Simulation summary

[r2SCAN+rVV10] SrPo in Fm-3m: net magnetic moment μ = 0.00 μB/atom
[r²SCAN] H2B2P2O7 in C2/c: net magnetic moment μ = 0.00 μB/atom
[r2SCAN+rVV10] Na2SrSbH in P4/mbm: net magnetic moment μ = 0.00 μB/atom
[r2SCAN+D4] AsSBr in Ama2: net magnetic moment μ = 0.00 μB/atom